Sc2SnO2 (space group I4/mmm) by r2SCAN meta-GGA -> bulk modulus 80 GPa
Mn3Si (trimanganese silicide) (space group P4_2/n) by r2SCAN meta-GGA -> bulk modulus 90 GPa
TlPaO3 (space group Pm-3m) by r2SCAN+rVV10 -> bulk modulus 151 GPa
Li2Sr2ScAlN4 (space group P2_1) by r2SCAN meta-GGA -> bulk modulus 91 GPa